Se_O in tetragonal germanium oxide (1 in 32) was studied in r²SCAN, where its substitution energy E_sub equals 7.3 eV.
The (110) surface of InCu3O2 [Cmce] (11.4 Å film) was studied in HISS, where its VBM depth below vacuum equals 4.9 eV.
Within LDA, Y_Sc (site 2 of 3) in Sc₆ZnSnN₈ [P4̄2m] (1 in 12) (remark: doubtful: it includes the strain energy of another functional's geometry) is found to have a substitution energy E_sub of 0.6 eV.
A 2D sheet of In₂PbF₄ was studied in GGA-PBEsol, where its EA equals 2.4 eV.